formula; symmetry; case; functional; computed band gap [eV]
Fe₄Pt₃Ni(110) slab; P4/mmm, #123; 7.5 Å film; LDA; 0.00
RuBiAs; P2₁/c, #14; -; HSE06; 0.00